Simulation summary

dissociative electron ionisation of an isolated SnH₃Cl molecule into SnH₂Cl⁺, atomic hydrogen and 2 outgoing electrons by CCSD(T)//ωB97X-D3(BJ) (remark: not checked against measurements) -> thermodynamic energy threshold E_thr at 0 K 11.01 eV
gallium nitride [P6₃mc], shear displacement of 1/3[1̄21̄0] across the (101̄0) slip plane, interlayer gap 1.79 Å at the cut, pre-compressed by 3% along the slip-plane normal, stress held constant and its work counted by DFT-r2SCAN -> magnitude of the slip displacement vector 3.184 Å
MeCHO adsorbed on Si(100)-(2×1), with one OH and one H on each dimer, and every OH on the same side of the row, 0.85 intact molecules per nm² by rev-vdW-DF2//r2SCAN+rVV10 (remark: not checked against measurements; at best metastable, as a reacted form is lower in r2SCAN+rVV10) -> ΔE_ads (negative means binding) -0.57 eV
gas-phase reaction ZrCp(NMe2)3 + HF → ZrCpF(NMe2)2 + HNMe2 by ωB97M-V//PBE0-D3(BJ) (remark: not checked against measurements; the reactants first form a complex; the barrier from the reactants' complex may be much higher) -> enthalpy of activation at 298 K (one step, relative to separated reactants) -54.7 kJ mol⁻¹, Gibbs free energy of activation at 298 K and 1 bar (one step, relative to separated reactants) -6 kJ mol⁻¹, Gibbs free energy of activation at 500 K and 1 bar (one step, relative to separated reactants) 27 kJ mol⁻¹, Gibbs free energy of activation at 700 K and 1 bar (one step, relative to separated reactants) 60 kJ mol⁻¹
bare Mo(110), reaction Mo(PhEt)2 → C16H19Mo* + H* (by C-H scission; Mo(PhEt)2 = bis(ethylbenzene)molybdenum) at a full inhibitor layer of butanal (bound by butanal → C4H7O* + ½ H2; 5.9 per nm²), less one molecule per cell,, 1.54 nm² cell by r2SCAN+rVV10 -> transition-state C–H distance (reacting atoms) 1.71 Å, transition-state H–Mo distance (reacting atoms) 2.07 Å, transition-state C–Mo distance (reacting atoms) 2.42 Å
SiI₃N(CH₃)₂ adsorbed on the Si-terminated NbSi₂(101̄2) surface by detailed balance with unit sticking on rev-vdW-DF2 (remark: this method missed its lab check on binding energies) -> log10 of the rate constant for desorption in s⁻¹ at 200 °C 8.2, log10 of the rate constant for desorption in s⁻¹ at 300 °C 10.0, log10 of the rate constant for desorption in s⁻¹ at 400 °C 11.3
gas-phase ion-pair formation e⁻ + ScMe2 → ScMe⁺ + CH3⁻ + e⁻ by B2GP-PLYP-D3(BJ)//ωB97X-D3(BJ) (remark: not checked against measurements) -> thermodynamic energy threshold E_thr at 0 K 8.81 eV
HexSH adsorbed on bare Cu2O(111), 0.81 intact molecules per nm² by r2SCAN+rVV10 -> largest S-H bond length change upon adsorption 0.013 Å
Rh2Si [Pnma], Rh-Si divacancy by DFT-PBEsol (remark: the same calculation in r2SCAN missed its lab check on diffusion in compounds) -> E_f,eff (300 °C, stoichiometric composition) 3.14 eV
the gas-phase reaction Si(CH3)3(NHSi(CH3)3) + SiH(OSiH3)3 → Si(CH3)3(Si(OSiH3)3) + Si(CH3)3(NH2), second reactant: a molecular model of a hydride; surface modeled: silica by transition-state theory with Eckart tunneling on PBE0-D3(BJ)//ωB97X-D3(BJ) (remark: not checked against measurements) -> log10 of the high-pressure-limit rate constant (cm³ molecule⁻¹ s⁻¹) at 100 °C -45.3, log10 of the high-pressure-limit rate constant (cm³ molecule⁻¹ s⁻¹) at 200 °C -39.2, log10 of the high-pressure-limit rate constant (cm³ molecule⁻¹ s⁻¹) at 300 °C -35.3, log10 of the high-pressure-limit rate constant (cm³ molecule⁻¹ s⁻¹) at 400 °C -32.5
an adlayer of CN on Si/Ti-terminated Ti5Si3(0001), 1.44 nm² cell by r2SCAN+rVV10//rev-vdW-DF2 (remark: not checked against measurements; the surface itself rearranges; at best metastable in rev-vdW-DF2; lies above a mixture of thinner and denser layers in rev-vdW-DF2; run without spin, with rev-vdW-DF2's change with spin added) -> mean formation energy per adsorbate at 10.4 per nm², referenced to CH₄(g), NH₃(g) and H₂(g) 2.42 eV
amorphous InGaZnO_x (In/Ga/Zn molar ratio 1/2/1), Ga atom (bonded to 4 O; 3.95 Å from the defect) at interstitial H (charge -1; as a hydroxyl; nearest metals In at 2.6 Å, Ga at 2.6 Å, In at 2.6 Å, Ga at 2.9 Å and Ga at 3.3 Å) by DFT-r2SCAN (remark: such values missed their lab check; a learned potential made the glass; metals trap two of the electrons, and in HSE06 such forms are almost never as stable as charge +1; includes a lasting rearrangement of the glass) -> C_Q (e²qQ/h) of ⁷¹Ga 14.2 MHz, asymmetry parameter of the nuclear quadrupole interaction 0.56
a-SiO₂ slab carrying 1.4 free OH per nm² of surface, etch step (*O)SiF3 + HF(g) + H2O(g) → *OH + H2O(g) + SiF4(g) (HF breaking the last Si-O back bond, with H2O as the proton's relay; once the site has reacted with 2 HF), reaction site: Si, initial bonds to F: 1.56, 1.57 and 1.58 Å, to O: 1.59 Å, bond broken: 1.59 Å, cell area: 1.45 nm² by HSE06-D3(BJ)//r2SCAN+rVV10 (remark: one patch of a glass that a learned potential made; one site of one small amorphous model; the saddle covers only a later part of the step; the surface is metastable, as it has a lower form) -> calculated transition-state bandgap of the thin slab with surface states 6.93 eV
baddeleyite (zirconia), Fe_Zr center, charge-state-specific ground-state geometry by DD-r2SCAN (remark: not checked against measurements) -> transition level ε(-/2-) measured from the VBM 4.03 eV, pressure derivative of the (-1/-2) level position above the valence-band maximum 32 meV/GPa, pressure coefficient of the energy separation from the (-1/-2) level up to the CBM -30 meV/GPa
ML MoS₂/ML Ga₂S₃ vdW heterostructure (Ga₂S₃ in the polar α-In₂Se₃ phase), commensurate 2×2/√3×√3 heterobilayer, twist angle 30°, strain applied to the polar layer, whose dipole points away from MoS₂ on its 6-fold coordinated face by r2SCAN+rVV10 (remark: not checked against measurements) -> layer-layer binding energy 15.32 meV/Å^2, d_int (distance between the layers' facing atomic planes) 3.390 Å, voltage of the top-side vacuum with respect to the bottom-side vacuum -1.562 V, number of electrons transferred per unit area from the polar layer to MoS₂ 0.65 ×10¹² cm⁻²
amorphous phase of InGaZnO₄ (270 K/ps quench), Ga atom (bonded to 5 O; 3.64 Å from the defect) at an O vacancy (charge +2; the missing O was bonded to 2 In and 2 Zn; nearest metals Zn at 1.6 Å, Zn at 1.9 Å, In at 2.5 Å, In at 2.6 Å and Ga at 3.0 Å) by DFT-r2SCAN (remark: not checked against measurements; a learned potential made the glass; includes a lasting rearrangement of the glass; without the cell's charged background, about 0.2 eV higher per unit of positive charge; with the core hole its sign may differ) -> Ga 1s BE shift (initial state only) vs. mean Ga BE of the defect-free film 0.20 eV, initial-state ΔBE(Ga 1s) vs. the same atom without the defect 0.32 eV
zinc blende AlN with Ca on 4.17% of the cation sites and V on 2.08% of the cation sites, stress-free, one quasi-random Al45Ca2VN48 cell by DFT-PBEsol (remark: not checked against measurements) -> energy relative to the wurtzite-type (B4) structure 60.7 meV per formula unit
interstitial C near the interface of SiO₂ on the polar faces of 4H-SiC, d = 6.8 Å on the 4H-SiC side of interface 1 with SiO₂, Si face (0001), bonding 1C+2Si (q = +2), 1C+3Si (q = -2) by DFT-HSE06 (remark: one site in one model; shallow levels aren't counted; a lower state of another sort isn't counted) -> stable charge state q at EF = EV (4H-SiC) 2 e, stable charge state at the CBM of 4H-SiC -2 e
reaction cyclo[CCHCHCHCH]* → CHCHCHCHC* on IrAl(110) by non-spin-polarized r2SCAN+rVV10//rev-vdW-DF2 (remark: the same calculation in rev-vdW-DF2 missed its lab check; these minima needn't be the lowest) -> forward reaction barrier relative to the local minimum directly before the TS 0.771 eV, barrier of the reverse reaction from the nearest minimum on the product side of the transition state 0.140 eV
single layer of MoS₂ in which 11.5 sulfur atoms per nm² have each been exchanged for 2 O, periodic surface cell, 1.40 nm² in area by rev-vdW-DF2//r2SCAN+rVV10 (remark: a rebuilt layer, which a real surface needn't reach) -> change in vacuum level on surface modification, aligned to the potential in the slab interior 0.60 eV
h-BN [P63/mmc], interstitial H next to interstitial H, at the measured lattice, charge +1, spin 1/2, about Cs symmetry, nucleus: N with 1 H at 1.03 Å and 3 B at 1.52 to 1.56 Å, 2.28 Å from the atom with the most spin by DD-PBE0 on HSE06 geometries (remark: this charge is never the stable one) -> isotropic hyperfine parameter A_iso of ¹⁴N 17.5 MHz, nitrogen-14 anisotropic hyperfine parameter (A∥ − a)/2 1.58 MHz, ¹⁴N nuclear quadrupole coupling constant 1.65 MHz, site spin magnetisation (Voronoi-cell integration) 0.025 electrons
two-atom system of uncharged C and Fe in free space, lowest-energy spin-unrestricted solution found by scalar-relativistic LDA (remark: unlike r2SCAN's) -> net number of unpaired electrons at 0.2 Å 0.00, net number of unpaired electrons at 0.45 Å 0.00, net number of unpaired electrons at 0.5 Å 0.00, net number of unpaired electrons at 0.9 Å 0.00, net number of unpaired electrons at 1 Å 0.00
exchange reaction C₂H₂O₄ + [Si(C₂O₄)(OH)₃]⁻ ⇌ H₂O + [Si(C₂O₄)₂(OH)(H₂O)]⁻ in aq. solution, ligand, in any protonation state: oxalate by PBE0-D3(BJ)/SMD//B3LYP-D4 with no outer waters (remark: not checked against measurements, and ωB97M-V/SMD's mean absolute error on binding constants is 8.1 log units) -> base-10 logarithm of the equilibrium constant at 25 °C 3.2
SiH₃CH₂CHCH₂(ads) → CH₂CHCH₂(ads) + SiH₃(ads) on δ-Ni₂Si(100) with Ni termination, axes b < a < c by RPBE//rev-vdW-DF2 (remark: not checked against measurements) -> energy change of the surface reaction, each species adsorbed on its own -0.10 eV